[r²SCAN+rVV10] B2 lead telluride: formation energy from the elements = -0.25 eV/atom; vs experiment: PbTe (B1, Fm-3m): formation enthalpy = -73.2 kJ/mol (298 K)
[DFT-PBEsol] CuAgB2C2 (P-3m1): formation energy from the elements = 0.31 eV/atom
[PBE+U] Na6VMn2F18 (P-3m1): formation energy from the elements = -2.90 eV/atom
[WC] Pb2HfTiO6 (P4/mmm) (remark: doubtful: it includes the strain energy of another functional's geometry): formation energy from the elements = -2.46 eV/atom
[DFT-PBEsol] Ga2NAs (R3m): formation energy from the elements = -0.11 eV/atom
[DFT (LDA)] In4AlP2Sb3 (#44) (remark: doubtful: it includes the strain energy of another functional's geometry): formation energy from the elements = -0.12 eV/atom
[DFT-PBE] TaCoAl2 (#119) (remark: doubtful: it includes the strain energy of another functional's geometry): formation energy from the elements = -0.19 eV/atom
[WC] ZrGeO4 (Pmn21) (remark: doubtful: it includes the strain energy of another functional's geometry): formation energy from the elements = -2.55 eV/atom
[DFT-PBEsol] Pb2SbCl (#156): formation energy from the elements = -0.38 eV/atom
[r²SCAN+rVV10] WReS2Se2 (#6) (remark: doubtful: it includes the strain energy of another functional's geometry): formation energy from the elements = -0.54 eV/atom
[DFT (LDA)] In2GeSiO7 (#8): formation energy from the elements = -2.20 eV/atom
[DFT-PBE] ordered W0.375Mo0.625N (#12) (remark: doubtful: the cells may differ in a second way, such as a distortion that only some of them made, so their differences needn't come from the stated change): formation energy from the elements = -0.34 eV/atom